Simulation summary

[r²SCAN] orthorhombic BaCo₂Ga₅ (Immm), (0 1 0) facet, 17.2 Å thick layer: mean distance to the closest neighbouring atom = 2.461 Å, geometric slab thickness excluding atomic radii = 15.99 Å, smallest interatomic separation = 2.244 Å
[GGA-PBEsol] orthorhombic B₄DyW (Pbam), (0 1 0) facet, 11.6 Å thick layer: mean distance to the closest neighbouring atom = 1.970 Å, geometric slab thickness excluding atomic radii = 10.04 Å, smallest interatomic separation = 1.694 Å
[HSE06] orthorhombic CsMnO4 (Pnma), (001) surface, 7.9 Å film: mean distance to the closest neighbouring atom = 1.842 Å, geometric slab thickness excluding atomic radii = 7.027 Å, smallest interatomic separation = 1.570 Å
[GGA-PBEsol] Hf₃RuZn₂, thin film exposing the (110) face, ca. 9 Å thick, outermost ruthenium exchanged for osmium: mean distance to the closest neighbouring atom = 2.736 Å, height difference Δz between the highest and lowest atoms = 7.023 Å, first-neighbor distance from a substitutional site to the film's host atoms = 2.631 Å
[r²SCAN] tetragonal CoGa₂Ir (P4/mmm), (1 1 0) facet, 8.3 Å thick layer: mean distance to the closest neighbouring atom = 2.494 Å, geometric slab thickness excluding atomic radii = 6.547 Å, smallest interatomic separation = 2.426 Å
[r²SCAN] Pd2AuAg2In2 (C2/m), (100) surface, 9.1 Å film: mean distance to the closest neighbouring atom = 2.751 Å, geometric slab thickness excluding atomic radii = 8.331 Å, smallest interatomic separation = 2.666 Å
[HSE06] CsHg2GaTe4 (I222), (001) surface, 18.9 Å film: mean distance to the closest neighbouring atom = 2.810 Å, geometric slab thickness excluding atomic radii = 18.15 Å, smallest interatomic separation = 2.638 Å
[r²SCAN] MgCN2 (R-3m), (10-10) surface, 5.6 Å film: mean distance to the closest neighbouring atom = 1.409 Å, geometric slab thickness excluding atomic radii = 6.786 Å, smallest interatomic separation = 1.206 Å
[r²SCAN] cubic AuSn (Pm3̄m), (1 1 0) facet, 12.3 Å thick layer: mean distance to the closest neighbouring atom = 2.958 Å, geometric slab thickness excluding atomic radii = 9.920 Å, smallest interatomic separation = 2.947 Å
[r²SCAN] Ru5Ni3 (P-6m2), (11-20) surface, 6.6 Å film: mean distance to the closest neighbouring atom = 2.456 Å, geometric slab thickness excluding atomic radii = 5.160 Å, smallest interatomic separation = 2.374 Å
[r²SCAN] orthorhombic GeLa₃S₂ (Immm), (0 0 1) facet, 12.5 Å thick layer: mean distance to the closest neighbouring atom = 2.943 Å, geometric slab thickness excluding atomic radii = 10.44 Å, smallest interatomic separation = 2.900 Å
[HSE06] LuCuO2 (R-3m), (11-20) surface, 6.8 Å film: mean distance to the closest neighbouring atom = 1.890 Å, geometric slab thickness excluding atomic radii = 5.069 Å, smallest interatomic separation = 1.807 Å
[HSE06+D3] monoclinic CdI₄Mg (P2/m), ultrathin sheet, 1L nanosheet: mean distance to the closest neighbouring atom = 2.942 Å, height difference Δz between the highest and lowest atoms = 3.402 Å, a-axis length = 4.214 Å, b-axis length = 7.314 Å
[r²SCAN] tetragonal Mg₂Sn₂Sr (P4/nmm), (1 0 0) facet, 9.5 Å thick layer: mean distance to the closest neighbouring atom = 2.971 Å, geometric slab thickness excluding atomic radii = 7.882 Å, smallest interatomic separation = 2.759 Å
[GGA-PBEsol] Al₈Cu, thin film exposing the (100) face, slab thickness ca. 8 Å, Miller indices {110} in the underlying cubic lattice, Co substitution at the outermost Al positions: mean distance to the closest neighbouring atom = 2.321 Å, height difference Δz between the highest and lowest atoms = 5.929 Å, first-neighbor distance from a substitutional site to the film's host atoms = 2.238 Å
[r²SCAN] hexagonal AsC₂Hf₄Sb (P6̄m2), (112̄0) facet, 8.4 Å thick layer: mean distance to the closest neighbouring atom = 2.355 Å, geometric slab thickness excluding atomic radii = 7.670 Å, smallest interatomic separation = 2.158 Å